DFT results

formula, symmetry, method, remark, LiHSe–NaHSe mixing energy (Ama2 endmembers as reference) [meV atom⁻¹]
NaLi3H4Se4, #3, LDA, doubtful: it includes the strain energy of another functional's geometry, 8.536